Computed values

With LAK on r2SCAN geometries, we obtain for a Zn atom (bonded to 4 O; 3.64 Å from the defect) at an O vacancy (charge +2; the missing O was bonded to 1 In and 2 Zn; nearest metals In at 2.2 Å, Zn at 2.4 Å, Zn at 2.5 Å, Ga at 2.7 Å and Ga at 2.8 Å) in amorphous InGaZnO$_4$ (remark: such values missed their lab check; a learned potential made the glass) a nuclear quadrupole coupling constant C_Q of ⁶⁷Zn of -28.5 MHz.